Ni(PF3) on SiCl-precovered (8.6 nm⁻²) Ni-terminated δ-Ni2Si(100), b<a<c (surface cell area 1.05 nm²) was studied in rev-vdW-DF2 (remark: the layer rearranges into a higher form than its reference, and a lower one may exist; the layer has a lower arrangement that the search missed), where its shortest nickel-nickel bond from adsorbate to surface equals 2.56 Å, its intramolecular Ni–P bond length of the adsorbed species equals 2.18 Å and its intramolecular F–P bond length of the adsorbed species equals 1.57 Å. Within HSE06 ΔSCF on r2SCAN+rVV10 geometries, a Zr atom (in C9H17N2Zr; bonded to 2 N and 5 C, and to 2 O of the surface) of the adsorbed product of the step O-H* + ZrCp(NMe2)3 → O-Zr(C5H5)(NMe2)2* + HNMe2 on hydroxylated monoclinic (-111) HfO2 with surface densities of 2.3 × 10¹⁴ cm⁻² terminal OH, 2.3 × 10¹⁴ cm⁻² bridging OH and 2.3 × 10¹⁴ cm⁻² H2O (coverage 0.76 × 10¹⁴ cm⁻²) (remark: its lab check passed, but had no case like this; its calibration, in a metal, may not carry over; the product may have lower forms; less sure for a transition metal in a compound) is found to have a Zr 3d5/2 binding energy (referenced to the vacuum level of the adsorbate-free surface, calibrated to one measured line) of 185.44 eV. Within RPBE-D3//r2SCAN+rVV10, Si2H6 on pristine hexagonal wurtzite ZnO(10-10) (molecular adsorbate, areal density 0.75 nm⁻²) (remark: not checked against measurements; at best metastable, as a reacted form is lower in r2SCAN+rVV10) is found to have an adsorbate binding energy E_b (more negative = stronger binding) of -0.84 eV. an O-vacancy defect near the GeO2/Ge(001) interface, structure 2 (1.5 Å into the Ge from interface 1, total charge 0, reaction: Ge-Ge + H2O → Ge-OH + H-Ge) was studied in HSE06 + transition-state theory with a kT/h prefactor (remark: one path at one site in one model; not checked against measurements), where its log10 of the ZPE-corrected forward rate constant in s⁻¹ at 125 °C equals -12.3 and its log10 of the ZPE-corrected forward rate constant in s⁻¹ at 400 °C equals -1.8. Within r²SCAN, an O atom (bonded to 1 In, 1 Ga and 2 Zn; 3.02 Å from the defect) at an O vacancy with one H 2.1 Å away (charge -1; as H on metal; the missing O was bonded to 1 Ga and 2 Zn; the metals nearest to the vacant site are Ga at 1.5 Å, Zn at 1.6 Å, Zn at 1.9 Å, Ga at 3.3 Å and Zn at 3.4 Å) in amorphous In-Ga-Zn oxide (In:Ga:Zn = 1:1:4) (remark: not checked against measurements; a learned potential made the glass; it may ionize in a larger cell; metals trap two of the electrons, and in HSE06 such forms are almost never as stable as charge +1; without the cell's charged background, about 0.2 eV higher per unit of positive charge; with the core hole its sign may differ) is found to have an initial-state oxygen 1s core-electron binding energy minus its mean value in the film without defects of 0.25 eV and an O 1s binding energy shift without final-state effects, relative to the same atom in the absence of the defect of -0.24 eV. Within r2SCAN+rVV10, the reaction AsH2C(CH3)3(g) → AsHC(CH3)3* + H* (dissociative adsorption; AsHC(CH3)3 goes to the Ga atom and H to the As atom) at two bonded surface atoms (bare Ga and bare As) on clean GaAs(111)A-2×2 (1.66 nm² cell) is found to have a change in activation energy on including ZPE, with the adsorbed state as the initial state of -0.10 eV, a zero-point vibrational contribution to the energy of the activated complex, relative to the separated reactants of -0.09 eV, a zero-point correction to E_ads before reaction of 0.01 eV and a zero-point energy correction to the reaction energy from the separated reactants to the product of -0.01 eV. the solution-phase equilibrium [Ce(C4H4O6)(H2O)6]⁺ ⇄ [Ce(C4H4O6)(OH)(H2O)5] + H⁺ (solvent: water) (ligand, in any protonation state: L-tartrate) was studied in ωB97M-V/SMD//B3LYP-D4 with no outer waters and a literature proton hydration energy (remark: this method missed its lab check; the method's mean absolute error on like measurements is 4.1 log units), where its acid ionization constant (pK_a) at 25 °C equals 10.2 and its ΔG°_rxn(25 °C) equals 58.4 kJ/mol. An O atom (of a hydroxyl; neighbours In at 2.20 Å (which has 6 O), In at 2.22 Å (6 O); H at 0.974 Å; 0.97 Å from the defect) at interstitial H (charge +1; as a hydroxyl; nearest metals Ga at 2.6 Å, In at 2.7 Å, In at 2.7 Å, Zn at 3.2 Å and Ga at 3.2 Å) in amorphous oxide with a metal composition of In:Ga:Zn = 2:3:1 (convolved with a 1 eV broadening function, energies calibrated on the observed peak of ZnO) was studied in LAK with a full core hole on r2SCAN geometries (remark: such values missed their lab check; a learned potential made the glass; includes a lasting rearrangement of the glass), where its leading-edge position of the O K-edge XAS at σ_abs = 0.25 Mb equals 533.31 eV, its center of mass of the O K-edge XAS spectrum between 528 and 548 eV equals 538.85 eV, its X-ray absorption peak energy E_p (O K edge, 1st of 2 peaks) equals 535.2 eV and its O K-edge photoabsorption peak location (no. 2 of 2) equals 538.1 eV. A Zn atom (bonded to 3 O; to 4 O without the defect; 2.74 Å from the defect) at interstitial H (charge -1; as a hydroxyl; nearest metals Zn at 2.4 Å, Zn at 2.7 Å, Zn at 2.7 Å, In at 2.8 Å and In at 2.9 Å) in amorphous In-Zn oxide (In:Zn = 2:1) was studied in HSE06 on r2SCAN geometries (remark: such values missed their lab check; a learned potential made the glass; it may ionize in a larger cell; metals trap two of the electrons, and in HSE06 such forms are almost never as stable as charge +1; includes a lasting rearrangement of the glass), where its QCC C_Q for Zn-67 equals 12.6 MHz. the polar Pca2₁ phase of ZrO2 with 3.12 cat.% Mg and 6.25 cat.% Nb (0 GPa, one Zr29Nb2MgO64 quasirandom supercell, spatially uniform +P to −P switching, tetragonal pathway) was studied in r²SCAN (remark: the same calculation in r2SCAN+rVV10 missed its lab check; real films switch at far lower fields), where its E_c (intrinsic, max. path slope, forward) equals 8.3 MV/cm and its ideal coercive field from the steepest point of the switching energy profile, backward equals 8.7 MV/cm. Within GGA-PBEsol, a sulfur adatom on tantalum (100) (remark: not checked against measurements) is found to have an adsorption energy relative to the free atom (negative = bound) of -7.621 eV. Within r²SCAN, antisite N on the B sublattice adjacent to a vacancy on the B sublattice (N(B)–V(B)) in hexagonal BN (at the measured lattice, charge 0, Cs symmetry, local vibrational mode: the only one, mainly a stretch of N-N) (remark: may lie within the host's longitudinal optical band) is found to have a vibrational frequency in the harmonic approximation of 1578 cm-1, a harmonic vibrational frequency with the defect's ¹⁴N replaced by ¹⁵N of 1557 cm-1 and a harmonic vibrational wavenumber after ¹⁴N → ¹⁵N isotopic substitution of one N atom 1.24 Å from the defect's N of 1563 cm-1. Within HSE06, La_Mo in free-standing monolayer 2H-MoTe2 (remark: a lower bound, as the guest's own compounds aren't counted; not checked against measurements) is found to have a formation energy when neutral (Mo-rich, with La from double-hcp La) of 0.02 eV and a formation energy when neutral (Te-rich, with La from double-hcp La) of -0.98 eV. Within PBEsol ΔSCF on r2SCAN+rVV10 geometries, an N atom (bonded to 2 C and Si, and to Ti of the surface; one of 2 alike) of intact adsorbed SiH(NMe2)3 on clean anatase TiO2(101) surface (coverage 0.86 × 10¹⁴ cm⁻²) (remark: not checked against measurements; at best metastable, as a reacted form is lower) is found to have a ΔBE(N 1s) vs. N bonded to 2 C and Si in SiH(NMe2)3(g) of 0.77 eV. An O atom (bonded to 3 Ga; 2.52 Å from the defect) at an O vacancy (charge +2; the missing O was bonded to 3 Ga; nearest metals Ga at 1.8 Å, Ga at 2.5 Å, Ga at 2.5 Å, Ga at 2.5 Å and Ga at 3.1 Å) in non-crystalline Ga2O3 was studied in r²SCAN (remark: not checked against measurements; a learned potential made the glass; includes a lasting rearrangement of the glass; without the cell's charged background, about 0.2 eV higher per unit of positive charge; with the core hole its sign may differ), where its initial-state oxygen 1s core-electron binding energy minus its mean value in the film without defects equals 0.12 eV and its O 1s binding energy shift without final-state effects, relative to the same atom in the absence of the defect equals 0.65 eV. Within ωB97M-V/C-PCM//B3LYP-D4, the cleavage of the Si–Cl bond in the Si(SiH3)3–Cl cluster model of halogen-etched silicon by HF2⁻ in aqueous solution (microsolvated by 6 extra waters, 1 mol/L etchant, associative route) (remark: this method missed its lab check; rough, as its top isn't a saddle) is found to have a Gibbs free energy barrier at 25 °C (largest rise from the reactants or any preceding minimum) of 52.4 kJ/mol and a log10 k (Eyring, per bond, k in s⁻¹, 25 °C, 1 M etchant) of 3.6. Within rev-vdW-DF2, SiHI2 on diazabutadiene-precovered (0.7 iPr-dad nm⁻²) Si-terminated CoSi2(111) (1.49 nm² cell, iPr-dad: 1,4-diisopropyl-1,4-diazabutadiene) is found to have a nearest-neighbour Si_ads–Co_surf distance of 2.27 Å, a shortest silicon-silicon bond from adsorbate to surface of 2.82 Å, a r_max(I–Si), adsorbate-internal bonds of 2.58 Å and an intramolecular Si–H bond length of the adsorbed species of 1.50 Å. An S atom (in SH; bonded to H, and to 2 La of the surface; accepting an H bond from O) of the adsorbed product of the step OH* + H2S → SH* + H2O on hydroxylated hexagonal La2O3(0001) (10.0 OH/nm²) (coverage 0.83 × 10¹⁴ cm⁻²) was studied in HSE06 ΔSCF on r2SCAN+rVV10 geometries (remark: not checked against measurements; one of several forms of this termination; the surface is metastable, as it has a lower form; the product may have lower forms; a little less sure, as it converged slowly), where its S 2p3/2 chemical shift referenced to the sulfur atom bonded to 2 H in the free H2S molecule equals -4.87 eV. Substitutional F on the O site adjacent to substitutional Y on the Zr site (F(O)–Y(Zr)) in HfZrO4 (Pc, no. 7) (polar orthorhombic phase, Hf and Zr in alternate (001) planes, charge -1, spin 1/2, on the O site with 1 Hf and 2 Zr at a mean 2.11 Å, about C1 symmetry, nucleus: Zr with 7 O at 2.07 to 2.22 Å, 3.33 Å from the atom with the most spin) was studied in HSE06 (remark: hardly checked against measurements for such a metal; this charge is never the stable one; much of the isotropic part may be the PAW potential's error; the isotropic part is numerically unsure by about 3 MHz; the orbital term is left out, and may be large; the isotropic part lacks core polarization), where its ⁹¹Zr isotropic hyperfine coupling constant equals 18.5 MHz. the reactant complex of the gas-phase oxidative addition IrCp + NH3 → IrH(NH2)Cp (S = 1) was studied in ωB97M-V//ωB97X-D3(BJ) (remark: not checked against measurements; strong spin-orbit coupling is left out), where its enthalpy relative to the separated reactants at 298 K equals -159.1 kJ/mol. Within r2SCAN ΔSCF on r2SCAN+rVV10 geometries, a C atom (in a molecule with no bond to the surface; bonded to 3 H and C; one of 3 alike) of intact adsorbed AlEt3 on Ru(0001) fully covered with fcc-site H (coverage 0.99 × 10¹⁴ cm⁻²) (remark: not checked against measurements) is found to have a core-level C 1s binding-energy shift (relative to C bonded to 3 H and C in gaseous AlEt3, after adding the adsorbate-free surface's work function) of -1.58 eV, an initial-state part of the C 1s shift (relative to C bonded to 3 H and C in gaseous AlEt3, after adding the adsorbate-free surface's work function) of 0.01 eV and a final-state (screening) part of the C 1s shift (relative to C bonded to 3 H and C in gaseous AlEt3, after adding the adsorbate-free surface's work function) of -1.59 eV. An O atom (bonded to 2 Si at 1.62 to 1.71 Å with an angle of 167°; 3.8 Å from the defect's centre; 0.1 Å into the amorphous SiO2 from the interface) at a Si vacancy (charge -1; spin moment 1 μB; 3.4 Å into the Si0.75Ge0.25 from the interface) in a stack of SiO2 on Si0.75Ge0.25(001) strained to Si was studied in HSE06 ΔSCF (remark: atoms' shifts narrowly missed their lab check; one small model of the interface; the alloy is an ordered stand-in; the mean of any spin-split line; atoms move off their sites; a bond of the stack has broken; the defect has rebonded away from its first site), where its O 1s binding energy shift relative to the average inside the defect-free amorphous SiO2 equals -1.84 eV. The reaction Hf-O + H2 → Hf-H + H-O of one molecule with one Hf-O bond in glassy La2Hf2O7 (at one 2.15 Å bond picked for a low transition state and for a low product, with the attacked Hf bonded to 6 O, and the leaving O to 2 Hf and 2 La at angles of 90°, 123° and 126° to the bond) was studied in transition-state theory on r2SCAN+rVV10 (remark: not checked against measurements; a learned potential made the glass; other bonds change too; may be several orders of magnitude too high; the search is unsure in glasses with a metal; the energy may include a settling of the glass; no tunnelling or back reaction), where its log₁₀ k_eff (effective rate per bond in s⁻¹, equilibrium with 1 bar gas, 25 °C) equals -3.2. Within RPBE//rev-vdW-DF2, the reaction O2* → 2 O* on Rh(100) (remark: it probably has a faster way to split; the saddle is mainly another motion than the bond's breaking) is found to have an activation barrier relative to the adsorbed reactant of 0.08 eV and a transition-state level on the energy profile, with the gas-phase reactant as zero of -1.20 eV.